At the rev-vdW-DF2 level, an As_N center in δ′-NbN in P63/mmc, #194 (1 of 18 replaced) (remark: doubtful: it includes the strain energy of another functional's geometry) shows a substitutional energy of 6.03 eV.

According to HISS, the LaPtGe2 (001) surface in Cmcm, #63 (6.6-Å-thick slab) has a calculated VBM–CBM gap of 0.00 eV.

At the LDA (VWN) level, MoReS3Te in Pm, #6 shows a N(E) within ~0.4 eV of EF of 0.577 states/eV per atom.

At the OFR2 level, Ce2Ni2Al3Si5 in Cm (remark: doubtful: it includes the strain energy of another functional's geometry) shows a formation energy referenced to the Cmcm phases of CeNiAl4 and CeNiSi4 of -24.72 meV atom⁻¹.

According to vdW-DF, the TiNi2Si6 (10-10) surface in P-3m1, #164 (6.4-Å-thick slab) has a workfunction of 4.71 eV.

According to HSE06, the CdZn2Se3 (010) surface in Cc, #9 (12.3-Å-thick slab) has a surface energy per unit area of 0.34 J m-2.

At the r²SCAN level, a (100) slab of ZrMo4 (slab thickness ca. 7 Å, Miller indices {210} in the underlying cubic lattice, Cr substitution at the outermost Mo positions) (remark: doubtful) shows a N(E) within ~0.2 eV of EF of 0.994 states/eV per atom.

At the PBEsol+DMFT level, TlCr5Se8 in C2/m shows a largest persistent d-electron local moment in the paramagnet of 3.204 μ_B and a max. d-shell μ_inst of 3.415 μ_B.

At the SG4 level, the Pt4CuAl3 (100) surface in Fmmm, #69 (9.9-Å-thick slab) shows a workfunction of 4.83 eV.

According to r2SCAN+rVV10, a sheet of NbWS3Se in Pm (2 layers) (remark: doubtful) has a workfunction of 5.79 eV.

According to PBEsol, the (001) surface of La8Al2Ge in C2/m (13.4 Å film) has a surface energy per unit area of 0.95 J m-2.

At the PET-OMAD-S (machine-learned potential) level, Au2Ag3 in Fdd2, #43 shows a lowest optical phonon frequency at Γ (imaginary shown as negative) of 14.81 cm-1.

At the PET-OMat-S (machine-learned potential) level, FeCo6Ga5 in Cmmm, #65 shows a lowest optical phonon frequency at Γ (imaginary shown as negative) of 103.9 cm-1.

According to r2SCAN+rVV10, a Vac_Br^× center (site 1 of 3) in AgPbBr3 in Pm, #6 (35-atom host supercell, chemical potentials taken from the elemental phases) (remark: doubtful: it includes the strain energy of another functional's geometry) has a ΔEf of 3.14 eV.

According to r²SCAN, a Rh_Ti center in Ti3Ni4 in R-3, #148 (1 of 12 replaced) has a substitutional energy of 0.41 eV.

At the HSE06 level, Ta6MoC7 in C2/m, #12 shows a N(E) within ~0.4 eV of EF of 0.267 states/eV per atom.

According to vdW-DF, NbVO5 in P21/m, #11 has an electron effective mass of 2.01 m₀.

According to PBEsol, a Rh_Ru^× center (site 1 of 3) in Y4Ru3Rh in P4/mmm, #123 (32 atoms per supercell) has a N(E) within ~0.4 eV of EF of 0.654 states/eV per atom.

According to MS-B86bl, LaRhPtAl2 in P4/nmm, #129 has a N(E) within ~0.4 eV of EF of 0.562 states/eV per atom.

According to PET-OMAD-S (machine-learned potential), a Pb_In center (site 1 of 3) in In5GaSb6 in Pmm2, #25 (1 of 20 replaced) has a substitutional energy of 0.68 eV.

According to rSCAN, the dittmarite-type KH2MnPO5 (100) surface (11.3-Å-thick slab) (remark: not the ground state) has a magnetic moment per atom of 0.50 μB/atom.

According to GFN1-xTB (tight binding), a B_Se center (3-fold site) in Chevrel-phase Mo3Se4 (1 of 16 replaced) has a calculated electronic gap between occupied and empty levels of 0.000 eV.

At the r²SCAN level, In substituting for Cd in CsCdBiBr6 in P312 (1 in 6) shows a calculated width of the largest electronic gap close to EF of 2.036 eV and a calculated electronic gap between occupied and empty levels of 0.541 eV.

At the rMS-RPBEl level, Ti4CoRu5Ir2Al4 in I4mm, #107 (large pair separation) shows a N(E) within ~0.4 eV of EF of 0.251 states/eV per atom.